| compound | space group | system | observed | theory | remark | result |
|---|---|---|---|---|---|---|
| Li2SrVCl6 | R3 | - | - | r²SCAN+U | - | electron DOS effective mass 11 m₀; N_c at 300 K 9.5e+20 cm⁻³; energy offset of the next same-spin conduction band 0.00 eV; energy distance to the bottom of the conduction band of opposite spin 0.87 eV; effective mass of holes 16 m₀; density-of-states mass m_d* for holes 15 m₀ |
| L12 Fe3Ge | - | - | - | r²SCAN | - | Fe 3d orbital occupancy per atom 6.8; occupied Fe 3d band center relative to the Fermi level -2.87 eV; Ge 4s orbital occupancy per atom 1.5; occupied Ge 4s band center relative to the Fermi level -9.94 eV; Ge 4p orbital occupancy per atom 3.3; occupied Ge 4p band center relative to the Fermi level -4.58 eV |
| K2S6Sc2Ti | C2/m | - | - | r²SCAN | - | hole effective mass along the b axis 0.40 m₀; m*_h,a 0.45 m₀; hole effective mass m_h* normal to the (001) plane 20 m₀ |
| AsClF3Rb | P-1 | - | - | r²SCAN | - | electron DOS effective mass 10 m₀; N_c at 300 K 7.9e+20 cm⁻³; energy separation to the next conduction band 0.06 eV; effective mass of holes 9.3 m₀; density-of-states mass m_d* for holes 11 m₀; effective density of states for holes at T = 300 K 8.8e+20 cm⁻³ |
| AgNbS4 | P1 | - | - | r²SCAN | - | m_e* at 16° from [10−1] 1.5 m₀; m_e* at 6° from [1−11] 2.3 m₀; m_e* at 18° from [111] 3.5 m₀ |
| U2S3I2 | C2/m | - | - | r²SCAN+rVV10 | - | atomic volume 26.6 Å3/atom |
| Pd3Si | I-4 | - | Pd3Si (Pnma): formation enthalpy = -253 kJ/mol, or -0.655 eV/atom (298 K) | r²SCAN | - | heat of formation -0.58 eV per atom |
| Y3In5S12 | P21/m | - | - | r²SCAN | - | Y 4d orbital occupancy per atom 1.7; In 5s orbital occupancy per atom 0.9; indium 5s band centre (filled states only, valence band top at zero) -6.09 eV; In 5p orbital occupancy per atom 1.5; S 3p orbital occupancy per atom 4.7; sulfur 3p band centre (filled states only, valence band top at zero) -2.12 eV |
| CrCuO6Sb | P42nm | - | - | r²SCAN+U | - | mean net atomic charge of Cu from Bader analysis 1.51 e; mean net atomic charge of Cr from Bader analysis 2.14 e; mean net atomic charge of Sb from Bader analysis 3.10 e; mean net atomic charge of O from Bader analysis -1.13 e |
| Nb2S5SeW | Cm | - | - | r²SCAN+rVV10 | - | hyperbolic window width 0.26 eV; mean interband ε″ (800–2500 nm) 3.9 |
| Cl4Ge3S | Cc | - | - | r²SCAN+rVV10 | - | heat of formation -0.71 eV per atom |
| cadmium hexacyanoruthenate(II) (Cd2Ru(CN)6) | P-31m | - | - | r²SCAN | - | heat of formation 0.12 eV per atom |
| Ba4HfO12Ru3 | R-3m | 99Ru Mössbauer spectroscopy | - | r²SCAN | - | average isomer shift relative to Ru metal -0.25 mm/s |
| F7Mn2Rb3 | I4/mmm | - | - | r²SCAN+U | - | maximum spin moment within an atomic sphere 4.24 μ_B |
| Ga9Ni4Ti11 | Cmmm | - | - | r²SCAN | - | saturation magnetic polarisation J_s 0.13 T; spin polarisation at the Fermi level 17 % |
| Fe2O16P4Pb3 | P21/c | - | - | r²SCAN+U | - | shear modulus 40.2 GPa; elastic modulus 104 GPa; lateral contraction ratio ν 0.29; ρ_calc 5.39 g/cm³; bulk modulus −V(∂P/∂V) 81.9 GPa; universal anisotropy index A^U 0.48 |
| AlCMo2 MAX phase | - | - | - | r²SCAN | - | unscreened Drude ħω_p 4.97 eV; lowest principal unscreened plasma frequency 3.22 eV; lowest volume plasmon energy E_p 23.12 eV; negative of the ratio of the real to the imaginary part of the permittivity at 633 nm 0.09; solar-weighted absorptance of an optically thick sample 45 %; visible transmittance T_vis at a film thickness of 10 nm 39 % |
| AgBaP | P213 | - | - | r²SCAN+rVV10 | - | band gap pressure coefficient -18.0 meV/GPa; calculated ∂E_g/∂(ln V) 0.83 eV; calculated rate of change of the minimum vertical gap with the natural logarithm of volume 0.89 eV; bulk modulus −V(∂P/∂V) 46.3 GPa |
| C12H12FNO3 | P-1 | - | - | r²SCAN+rVV10 | - | C 2p orbital occupancy per atom 2.7; carbon 2p band centre (filled states only, valence band top at zero) -5.33 eV; H 1s orbital occupancy per atom 0.7; hydrogen 1s band centre (filled states only, valence band top at zero) -5.81 eV; O 2p orbital occupancy per atom 4.5; oxygen 2p band centre (filled states only, valence band top at zero) -3.85 eV |
| MoNbTa2 | P4/mmm | - | - | r²SCAN | - | mean net atomic charge of Ta from Bader analysis 0.24 e; mean net atomic charge of Nb from Bader analysis 0.11 e; mean net atomic charge of Mo from Bader analysis -0.59 e |
| La2NiPt4Sb3 | P-4m2 | - | - | r²SCAN | - | DOS at E_F with SOC 0.49 per eV per atom |
| MgRh6Zn5 | Immm | - | - | r²SCAN | - | real part of the dielectric constant at a wavelength of 633 nm -1.6; imaginary dielectric function ε_2(633 nm) 9.7 |
| MoSnW | I4/mmm | - | - | r²SCAN | - | V_zz at the Sn nucleus -6.69 ×10²¹ V/m²; quadrupole asymmetry parameter for tin 0.00 |
| InPtRuSc | F-43m | - | - | r²SCAN | - | density of electronic states at ε_F 0.14 per eV per atom |
| Ce3Cu4Ge4 | Immm | - | - | r²SCAN | - | shortest Cu–Cu distance 2.47 Å; shortest Cu–Ge distance 2.50 Å; shortest Ge–Ge distance 2.50 Å; shortest Ce–Ge distance 3.02 Å |
| Re2NS2Cl11 | C2/c | - | - | r²SCAN+rVV10 | - | energy offset ΔE to the next same-spin valence band 0.00 eV |
| F4MoO2Rb2 | Ama2 | - | - | HSE | - | calculated bandgap energy 5.12 eV |
| AlMo6W5 | Immm | - | - | r²SCAN | - | mean net atomic charge of W from Bader analysis -0.10 e; mean net atomic charge of Mo from Bader analysis -0.10 e; mean net atomic charge of Al from Bader analysis 1.08 e |
| cesium chromate (Cs2CrO4) | Pnma | - | - | r²SCAN | - | mean net atomic charge of Cs from Bader analysis 0.90 e; mean net atomic charge of Cr from Bader analysis 2.15 e; mean net atomic charge of O from Bader analysis -0.99 e |
| Cu2MgSrZn2 | P-3m1 | - | - | r²SCAN | metallic, and in good metals electrons carry most of the heat | electronic thermal conductivity from the Wiedemann–Franz law at 300 K 85 W/m-K; bulk modulus divided by modulus of rigidity 1.95; longitudinal elastic wave velocity (v_l) 4.29 km s⁻¹; shear wave velocity 2.37 km s⁻¹; Debye sound velocity v_D 2.64 km s⁻¹; Debye temperature T_D 293 K; minimum lattice thermal conductivity κ_min 0.70 W/m-K |
| NbTa5 | Cmmm | - | - | r²SCAN | - | heat of formation 0.00 eV per atom |
| AuS3O9F3 | P21/c | - | - | r²SCAN+rVV10 | - | average Bader volume per Au atom 16.8 Å^3; average Bader volume per S atom 3.8 Å^3; average Bader volume per O atom 16.2 Å^3; average Bader volume per F atom 15.2 Å^3 |